{"formula": "Li2C2N8·2H2O", "sg": "P-1", "xc": "r2SCAN+rVV10", "remark": "without LO-TO splitting", "highest zone-center phonon [cm-1]": 3218}
{"formula": "Ta4N5", "sg": "I4/m", "xc": "r2SCAN", "rms displacement at 298 K (Ta, c) [Å]": 0.057, "rms displacement at 298 K (Ta, perpendicular to c) [Å]": 0.053, "rms displacement at 298 K (N, c) [Å]": 0.060, "rms displacement at 298 K (N, perpendicular to c) [Å]": 0.061}